DFT results

[PBEsol] MgGaAlS₃Se (space group Cm, No. 8): electron effective mass = 0.29 electron masses
[r²SCAN] HfPtS₃Te (space group P3m1, No. 156): electron effective mass = 0.67 electron masses
[TASK] NaCaIrH6 (space group P4/nmm): electron effective mass = 0.56 electron masses
[HSE06] Y₂TeO₆ (space group I4̄2m, No. 121): electron effective mass = 0.65 electron masses
[rVV10] C4H5BrN2O (space group P-1), -3% biaxial strain in the (001) plane (remark: doubtful): electron effective mass = 3.27 electron masses
[PBEsol] Mg2BiPO6 (space group Cmcm): electron effective mass = 0.79 electron masses
[PBEsol] Zr2N2O (space group I4/mmm), +3% biaxial strain in the (100) plane (remark: doubtful): electron effective mass = 0.36 electron masses
[LDA] ZnSc2SnO6 (space group R3): electron effective mass = 0.44 electron masses
[rVV10] C₁₂H₈O₄S₄ (space group C222₁, No. 20), -2.4% biaxial strain parallel to (001): electron effective mass = 1.56 electron masses
[r²SCAN] MgHgZnTe₃ (space group Imm2, No. 44): electron effective mass = 0.10 electron masses
[PBEsol+D3(BJ)] SbSe₂ (space group C2/m, No. 12) (remark: doubtful): electron effective mass = 0.21 electron masses
[r²SCAN] YbAsO4 (space group I41/amd), +1.5% uniaxial strain along [001]: electron effective mass = 0.44 electron masses
[PBEsol] chalcopyrite CdSiAs₂, uniaxial strain ∥ [001]: +2%: electron effective mass = 0.05 electron masses
[r2SCAN+D3(BJ)] HfSn2SSe5 (space group P3m1), -1.5% uniaxial strain along [1-100]: electron effective mass = 0.41 electron masses
[r²SCAN] Cd₄OS₃ (space group Pmn2₁, No. 31), uniaxial strain ∥ [100]: +3%: electron effective mass = 0.14 electron masses
[r²SCAN] PbI₂, two-dimensional structure, under an in-plane biaxial strain of -1%: electron effective mass = 0.28 electron masses
[r2SCAN+D3(BJ)] C14H14N4O6 (space group P-1), at 1 GPa: electron effective mass = 3.76 electron masses
[PBEsol] BeZnSe₂ (space group Cm, No. 8): electron effective mass = 0.17 electron masses
[LDA (VWN)] RbCoO₂ (space group P6₃/mmc, No. 194) (remark: doubtful): electron effective mass = 1.49 electron masses
[AM05] La₂Y₃LuO₉ (space group P3m1, No. 156) (remark: doubtful): electron effective mass = 1.07 electron masses
[r²SCAN] AlB₄N₅ (space group Imm2, No. 44) (remark: doubtful): electron effective mass = 0.40 electron masses
[MVS] ZrS₂ (space group P6₃mc, No. 186): electron effective mass = 0.80 electron masses
[WC] CsAu (space group Pm3̄m, No. 221), pressurized to 4 GPa: electron effective mass = 0.16 electron masses
[r2SCAN+D3(BJ)] C6H5I2N (space group P212121) (remark: doubtful): electron effective mass = 1.95 electron masses
[LDA] ordered In₀.₂₅Sc₀.₇₅N (space group Imm2, No. 44), same cell size and shape as GaSc₃N₄: electron effective mass = 0.54 electron masses
[SCAN] KGaBr6 (space group P1), on the lattice of RbGaBr6 (remark: doubtful): electron effective mass = 2.12 electron masses
[LDA] Cs2PdSe2 (space group Immm): electron effective mass = 0.85 electron masses
[r2SCAN+D3(BJ)] C5N4 (space group R3c), at 1 GPa: electron effective mass = 1.89 electron masses
[HSE06+D3] C₅H₄P₂O₃Se₂ (space group P1̄, No. 2) (remark: doubtful): electron effective mass = 2.50 electron masses
[PBEsol+D3(BJ)] GaAlSe2 (space group P-6m2), -3% biaxial strain in the (0001) plane: electron effective mass = 0.55 electron masses
[r²SCAN] titanite-type CaGe2O5 (space group C2/c), -2.4% biaxial strain in the (100) plane: electron effective mass = 0.37 electron masses
[MGGAC] O1-NiO2 (space group P-3m1): electron effective mass = 0.92 electron masses